{"formula": "melt-quenched amorphous InGaZnO4 (quench rate 270 K/ps)", "case": "Zn atom (bonded to 4 O; 3.58 Å from the defect) at an O vacancy (charge +2; the missing O was bonded to 1 In, 1 Ga and 1 Zn; nearest metals Zn at 1.7 Å, In at 2.1 Å, Ga at 2.9 Å, Zn at 3.2 Å and Zn at 3.5 Å)", "xc": "DFT (r2SCAN)", "remark": "not checked against measurements; a learned potential made the glass; includes a lasting rearrangement of the glass; without the cell's charged background, about 0.2 eV higher per unit of positive charge; with the core hole its sign may differ", "initial-state ΔBE(Zn 1s) vs. the Zn mean in the defect-free film [eV]": 0.38, "initial-state ΔBE(Zn 1s) vs. the same atom without the defect [eV]": 0.36}